Simulation summary

GdMg2Cu [#63], (010) face by r2SCAN -> work function 2.93 eV